Calculated properties

1. Sc4Ag3Ga [Im-3m], gap: HSE06, wavelength: 248, period: 100, width: 30, height: 150: an index that was given by hand (remark: with an index that was given by hand) wire-grid polarizer extinction ratio at 248 nm 14.2 dB, transmission of the wire grid at 248 nm 41 %, n$_{film}$(248 nm) 1.51, film extinction coefficient at 248 nm 1.29
2. CoF$_{4}$Rb$_{2}$ [I4/mmm, tetragonal]: Meep, on r²SCAN with the gap of HSE06 wire-grid polarizer extinction ratio at 248 nm -0.1 dB, transmission of the wire grid at 248 nm 98 %
3. α-diantimony tritelluride: Meep, on r²SCAN+D4 with the gap of HSE06 wire-grid polarizer extinction ratio at 248 nm 11.6 dB, transmission of the wire grid at 248 nm 40 %
4. elemental manganese (Mn) [Im$\bar{3}$m, cubic], gap: HSE06, wavelength: 248, period: 100, width: 30, height: 150: Meep, on r²SCAN wire-grid polarizer extinction ratio at 248 nm 29.6 dB, transmission of the wire grid at 248 nm 54 %
5. Ba$_{2}$Cu$_{3}$GdO$_{6}$ [P4/mmm, tetragonal]: Meep, on r²SCAN+U with the gap of HSE06 wire-grid polarizer extinction ratio at 248 nm 9.0 dB, transmission of the wire grid at 248 nm 72 %
6. F$_{6}$NiOs [R$\bar{3}$, rhombohedral]: Meep, on r²SCAN with the gap of HSE06 wire-grid polarizer extinction ratio at 248 nm 7.8 dB, transmission of the wire grid at 248 nm 58 %
7. orthorhombic CuO$_{2}$Sr: Meep, on r²SCAN with the gap of HSE06 wire-grid polarizer extinction ratio at 248 nm 8.4 dB, transmission of the wire grid at 248 nm 46 %
8. rhombohedral graphite (carbon): Meep, on r²SCAN+rVV10 wire-grid polarizer extinction ratio at 248 nm 14.5 dB, transmission of the wire grid at 248 nm 39 %
9. CuMnO$_{4}$V [Cmcm, orthorhombic]: Meep, on r²SCAN+U with the gap of HSE06 wire-grid polarizer extinction ratio at 248 nm 22.4 dB, transmission of the wire grid at 248 nm 50 %
10. Ca$_{2}$NiO$_{6}$Te [P2$_{1}$/c, monoclinic]: Meep, on r²SCAN+U with the gap of HSE06 wire-grid polarizer extinction ratio at 248 nm 3.8 dB, transmission of the wire grid at 248 nm 87 %
11. PtSc$_{2}$ [Pnma, orthorhombic]: Meep, on r²SCAN wire-grid polarizer extinction ratio at 248 nm 32.6 dB, transmission of the wire grid at 248 nm 45 %
12. Ge$_{5}$Mn$_{12}$ [R32, rhombohedral], gap: HSE06, wavelength: 248, period: 100, width: 30, height: 150: an index that was given by hand (remark: with an index that was given by hand) wire-grid polarizer extinction ratio at 248 nm 21.9 dB, transmission of the wire grid at 248 nm 46 %, n$_{film}$(248 nm) 1.41, film extinction coefficient at 248 nm 2.30